Cu_Ru in hexagonal close-packed elemental ruthenium (under +1.6% of biaxial strain in the (0001) plane, 2.78% Cu) was studied in PBEsol, where its N(E) within ~0.4 eV of E_F equals 0.834 states/eV per atom. Li_Cu in Al3Cu2 (P-3m1, trigonal) (1 in 12) was studied in OFR2, where its N(E) within ~0.4 eV of E_F equals 0.270 states/eV per atom. Ge substituting for Ga (site 4 of 9) in Ir2Ga9 (Pc) (1 in 36) was studied in r2SCAN+SOC, where its N(E) within ~0.4 eV of E_F equals 0.209 states/eV per atom. Mn_Ir in NiAs-type IrSn (P6_3/mmc, hexagonal) (16.7% Mn) was studied in HSE12s, where its N(E) within ~0.4 eV of E_F equals 0.343 states/eV per atom, its spin polarization near E_F equals -9.96 %, its total spin magnetic moment of the cell equals 4.514 Bohr magnetons and its maximum local spin moment equals 4.494 Bohr magnetons. N_O in plutonia (PuO2) (Fm-3m, cubic) (1 in 16) was studied in TM (remark: doubtful), where its N(E) within ~0.4 eV of E_F equals 0.698 states/eV per atom and its spin polarization near E_F equals 100 %. Within rVV10, Pt_i^{0} in AsPt5Zr (P4/mmm, tetragonal) (28-atom cell) is found to have a N(E) within ~0.4 eV of E_F of 0.420 states/eV per atom. Within HSE06, PRhTa (Pnma, orthorhombic) is found to have a N(E) within ~0.4 eV of E_F of 0.408 states/eV per atom. Within MS-PBEl, S3SeV3 (Cm, monoclinic) is found to have a N(E) within ~0.4 eV of E_F of 0.435 states/eV per atom, a spin polarization near E_F of 72.09 % and a maximum local spin moment of 2.251 Bohr magnetons. Mo substituting for Cr in Cr2B (I4/mcm) (1 in 16) was studied in LDA, where its N(E) within ~0.4 eV of E_F equals 0.832 states/eV per atom. awaruite (FeNi3) was studied in AM05, where its N(E) within ~0.4 eV of E_F equals 0.914 states/eV per atom, its spin polarization near E_F equals -61.04 % and its maximum local spin moment equals 2.854 Bohr magnetons. In the lab, it shows an ordered moment of 3 μB (for Fe, ordered alloy, approximate value, neutron scattering). N substituting for As in In2AsSb (P4/nmm) (1 in 8) was studied in r2SCAN+D3(BJ)-ATM, where its N(E) within ~0.4 eV of E_F equals 0.328 states/eV per atom. Sr_Ba in BaGeSiZn2 (I4mm, tetragonal) (1 in 5) was studied in r2SCAN+D3(BJ), where its N(E) within ~0.4 eV of E_F equals 0.159 states/eV per atom. Pt5S4Se3Te3 (P1) was studied in r2SCAN+D3(BJ), where its N(E) within ~0.4 eV of E_F equals 0.225 states/eV per atom. Within optB88-vdW, Sn_In (site 5 of 5) in Al2As4In5N3 (R3m, rhombohedral) (1 in 15) is found to have a N(E) within ~0.4 eV of E_F of 0.077 states/eV per atom. Na_Si in dizirconium silicide (Zr2Si) (I4/mcm, tetragonal) (25% Na) was studied in WC, where its N(E) within ~0.4 eV of E_F equals 0.789 states/eV per atom. V_La^{0} (5-fold site) in La3Pt2 (R-3, rhombohedral) (30-atom cell) was studied in HSE06 (remark: doubtful: a label or description may not fit the structure that was computed), where its N(E) within ~0.4 eV of E_F equals 0.724 states/eV per atom. MnMo5Nb6 (Immm, orthorhombic) was studied in PBEsol, where its N(E) within ~0.4 eV of E_F equals 0.672 states/eV per atom. Within r2SCAN-L, Sc19SbGe12 (P312) is found to have a N(E) within ~0.4 eV of E_F of 0.638 states/eV per atom. Se substituting for Te in PdTe (R-3m) (1 in 14) was studied in LDA, where its N(E) within ~0.4 eV of E_F equals 0.514 states/eV per atom. WRh3 (P63/mmc) was studied in r2SCAN+SOC (remark: doubtful: the average over energy may be far from the value at the Fermi level itself, and can even change the other way), where its N(E) within ~0.4 eV of E_F equals 0.690 states/eV per atom. Within vdW-DF3-opt1, Te_Sb (site 2 of 2) in trizinc diantimonide (Zn3Sb2) (P-1, triclinic) (1 in 12) is found to have a N(E) within ~0.4 eV of E_F of 0.178 states/eV per atom. columbium (Nb) (Im-3m, cubic) was studied in HSE06, where its N(E) within ~0.4 eV of E_F equals 1.234 states/eV per atom. AlRu2Si (P4/mmm, tetragonal) was studied in MVS, where its N(E) within ~0.4 eV of E_F equals 0.422 states/eV per atom. Ta_Nb in B3Nb (C2/c, monoclinic) (8.33% Ta) was studied in r2SCAN, where its N(E) within ~0.4 eV of E_F equals 0.231 states/eV per atom.